Computed values

According to DD-RSH-CAM, sodium manganate(VII) in No. 14 has a calculated largest spacing between adjacent energy levels near the Fermi level of 5.937 eV and a calculated HOMO-LUMO energy gap ΔEHL of 5.937 eV.

According to PBEsol, the (100) surface of BaMnCoP2 in I-4m2 (3.8 Å film) has a work function of 4.16 eV.

At the HSE06 level, substitutional Ru on the Ag site (RuAg) in chalcopyrite silver aluminium telluride (1 out of 8) shows an energy of substitution of 1.76 eV.

According to HSE06+D3(BJ), substitutional La on the Hf site (LaHf) (site 1 of 2) in TaHf4Se10 in No. 2 (1 out of 8) has an electronic DOS in a window of about ±0.4 eV centered on the Fermi energy of 0.175 states/eV per atom.

According to HSE06, the Sn2Ru (100) surface in No. 140 (d_slab = 15.9 Å) has a calculated band gap of 0.00 eV.

At the PBEsol level, Al2BPAs2 in No. 156 shows a directionally averaged hole effective mass (harmonic mean) of 0.241 m₀, a G_Hill of 45.94 GPa, a Hill Young's modulus EH of 116.8 GPa, an elastic stiffness c11 of 138.4 GPa and an elastic stiffness c12 of 50.77 GPa.

At the r²SCAN+SOC level, substitutional Ge on the Si site (GeSi) (site 1 of 3) in TiSi6C7 in No. 44 (3.33% Ge doping) shows a calculated largest spacing between adjacent energy levels near the Fermi level of 1.516 eV and a calculated HOMO-LUMO energy gap ΔEHL of 1.516 eV.

According to PBEsol, substitutional Se on the Te site (SeTe) in PtMgTe in No. 216 (1 out of 8) has an energy of substitution of 0.24 eV.

According to PET-OMat-S (machine-learned potential), a neutral Co vacancy defect (VCo) in Co4HfY in No. 216 (vs. pure elements, 24 atoms/cell) has a formation enthalpy of 1.74 eV.

At the HSE06 level, substitutional Ti on the Sn site (TiSn) (6-fold site) in tritin tetraoxide in No. 14 (1 out of 12) (remark: doubtful: it includes the strain energy of another functional's geometry) shows an energy of substitution of -4.29 eV.

At the HSE06 level, Sc substituting for Ca in Li2CaMgCl6 in R3 (1 in 4) shows a calculated largest spacing between adjacent energy levels near the Fermi level of 4.543 eV, a calculated HOMO-LUMO energy gap ΔEHL of 2.143 eV, a cell spin magnetic moment of 1 μ_B and a largest on-site spin moment of 0.702 μ_B.

At the PBEsol level, the (100) surface of YNbN2 in Pnma (5.6 Å film) shows an E_surf of 2.67 J/m2.

At the PBEsol level, substitutional Li on the Ag site (LiAg) (4-fold site) in Al4ZnAg3Sr2 in No. 21 (1 out of 9) shows an energy of substitution of 0.44 eV.

According to r2SCAN, the HgCdSe2 (010) surface in No. 8 (d_slab = 8.7 Å) has an EA of 4.54 eV.

According to LDA, a neutral S vacancy (site 1 of 7) in Nb3MoS7Se in R3m (36-atom cell) has an electronic DOS in a window of about ±0.4 eV centered on the Fermi energy of 0.637 states/eV per atom.

At the rev-vdW-DF2 level, ZnHfMg in No. 129 (remark: doubtful: it includes the strain energy of another functional's geometry) shows an E_form of -0.11 eV atom⁻¹.